With r²SCAN+rVV10 with PBEsol's Born charges and ε∞, we obtain for Nd/Al co-doped SrTiO3 perovskite (6 Nd replacing Sr and 6 Al replacing Ti per 8 f.u.) (one quasi-random cell, stress-free, space group Amm2, pseudocubic axes a ≤ b ≤ c, single domain at 0 K and fixed strain) (remark: this method missed its lab check; omits the quantum motion that keeps real SrTiO3 non-polar) a minimum principal static relative permittivity of 21.2, an intermediate principal static dielectric constant of 31.2 and an ε_static (largest eigenvalue) of 32.6.
Calculations on (Ga, W) co-doped rutile TiO2 with 2 Ga and 1 W on Ti sites in 16 formula units (most favourable arrangement found, vanishing stress tensor, Fmm2, reference rutile axes a ≤ b, single domain at 0 K, mechanically clamped) with r²SCAN+rVV10 with PBEsol's Born charges and ε∞ (remark: this method missed its lab check; functionals disagree over twofold along one direction; the cell is polar, so this may be a frozen ferroelectric's response; undoped rutile TiO2 comes out much too soft) yield a minimum principal static relative permittivity of 214, an intermediate principal static dielectric constant of 239 and an ε_static (largest eigenvalue) of 249.
Calculations on the perovskite modification of PbTiO3 ((111) film at 0% biaxial strain, space group Cm, pseudocubic axes a ≤ b ≤ c, single domain at 0 K and fixed strain) with r²SCAN+rVV10 with PBEsol's Born charges and ε∞ (remark: this method missed its lab check; the cell is polar, so this may be a frozen ferroelectric's response) yield a minimum principal static relative permittivity of 30.7, an intermediate principal static dielectric constant of 282 and an ε_static (largest eigenvalue) of 423.
With DFT-PBEsol, we obtain for perovskite BaTiO3 with 1 Mg_Ti and 2 Nb_Ti substitutions in 8 formula units (energetically preferred among the configurations studied, no residual stress, space group No. 8 (Cm), a ≤ b ≤ c (pseudocubic), monodomain at 0 K with strain held fixed) (remark: the same calculation in r2SCAN+rVV10 missed its lab check; the cell is polar, so this may be a frozen ferroelectric's response) a minimum principal static relative permittivity of 42.2, an intermediate principal static dielectric constant of 61.3 and an ε_static (largest eigenvalue) of 111.
Calculations on (Er, Ta) co-doped rutile TiO2 with 1 Er and 1 Ta on Ti sites in 16 formula units (most stable arrangement identified, unstressed, Cm (No. 8), ideal rutile frame with a ≤ b, mechanically clamped monodomain at 0 K) with DFT-PBEsol (remark: the same calculation in r2SCAN+rVV10 missed its lab check; the rutile cell can't hold a distortion that may lower it; functionals disagree on how polar it is; undoped rutile TiO2 comes out much too soft) yield a minimum principal static relative permittivity of 202, an intermediate principal static dielectric constant of 222 and an ε_static (largest eigenvalue) of 365.
With DFT (LDA), we obtain for (Y, Sb) co-doped rutile TiO2 with 1 Y and 1 Sb on Ti sites in 16 formula units (most stable arrangement identified, unstressed, Cm (No. 8), ideal rutile frame with a ≤ b, mechanically clamped monodomain at 0 K) (remark: the same calculation in r2SCAN+rVV10 missed its lab check; the rutile cell can't hold a distortion that may lower it; a very soft mode makes the permittivity uncertain along one axis; functionals disagree on how polar it is; the cell is polar, so this may be a frozen ferroelectric's response; undoped rutile TiO2 comes out much too soft) a minimum principal static relative permittivity of 175, an intermediate principal static dielectric constant of 580 and an ε_static (largest eigenvalue) of 800.
With r²SCAN+rVV10 with PBEsol's Born charges and ε∞, we obtain for Ba-alloyed RP Sr4Ti3O10 (2 Sr → Ba per 2 f.u.) (lowest arrangement found, stress-free, space group Cm, the ideal Ruddlesden-Popper cell's axes a ≤ b, single domain at 0 K and fixed strain) (remark: this method missed its lab check; a very soft mode makes the permittivity uncertain along one axis; functionals disagree over twofold along one direction; functionals disagree on whether it's polar; the cell is polar, so this may be a frozen ferroelectric's response) a minimum principal static relative permittivity of 42.4, an intermediate principal static dielectric constant of 710 and an ε_static (largest eigenvalue) of 900.
With DFT-PBEsol, we obtain for (Zn, W) co-doped rutile TiO2 with 1 Zn and 1 W on Ti sites in 16 formula units (most favourable arrangement found, vanishing stress tensor, Fmm2, reference rutile axes a ≤ b, single domain at 0 K, mechanically clamped) (remark: the same calculation in r2SCAN+rVV10 missed its lab check; a very soft mode makes the permittivity uncertain along one axis; functionals disagree over twofold along one direction; the cell is polar, so this may be a frozen ferroelectric's response; its symmetry isn't settled; undoped rutile TiO2 comes out much too soft) a minimum principal static relative permittivity of 453, an intermediate principal static dielectric constant of 630 and a lower bound on the highest principal static permittivity of 1500.
Calculations on La/K co-doped perovskite SrZrO3 (1 La_Sr + 1 K_Sr per 8 f.u.) (most favorable arrangement found, cell and ions relaxed, space group Pm, pseudo-cubic axes with a ≤ b ≤ c, monodomain fixed-strain response at 0 K) with r²SCAN+rVV10 with PBEsol's Born charges and ε∞ (remark: this method missed its lab check; the cell is polar, so this may be a frozen ferroelectric's response) yield a minimum principal static relative permittivity of 30.5, an intermediate principal static dielectric constant of 34.1 and an ε_static (largest eigenvalue) of 36.0.
With DFT-PBEsol, we obtain for (Mg, Sb) co-doped rutile TiO2 with 2 Mg and 4 Sb on Ti sites in 12 formula units (lowest arrangement found, stress-free, space group Pmmn, the ideal rutile cell's axes a ≤ b, single domain at 0 K and fixed strain) (remark: the same calculation in r2SCAN+rVV10 missed its lab check; undoped rutile TiO2 comes out much too soft) a minimum principal static relative permittivity of 22.5, an intermediate principal static dielectric constant of 39.0 and an ε_static (largest eigenvalue) of 48.7.
With DFT (LDA), we obtain for Na/Ta co-doped SrTiO3 perovskite (1 Na replacing Sr and 1 Ta replacing Ti per 8 f.u.) (one quasi-random cell, stress-free, space group Cm, pseudocubic axes a ≤ b ≤ c, single domain at 0 K and fixed strain) (remark: the same calculation in r2SCAN+rVV10 missed its lab check; a very soft mode makes the permittivity uncertain along one axis; the cell is polar, so this may be a frozen ferroelectric's response; its symmetry isn't settled; omits the quantum motion that keeps real SrTiO3 non-polar) a minimum principal static relative permittivity of 116, an intermediate principal static dielectric constant of 238 and an ε_static (largest eigenvalue) of 248.
Calculations on the perovskite modification of KTaO3 ((110) film at 0% biaxial strain, space group Pm-3m, pseudocubic axes a ≤ b, single domain at 0 K and fixed strain) with DFT (LDA) (remark: the same calculation in r2SCAN+rVV10 missed its lab check; the soft mode is very sensitive to the pseudopotentials) yield a minimum principal static relative permittivity of 157, an intermediate principal static dielectric constant of 158 and an ε_static (largest eigenvalue) of 161.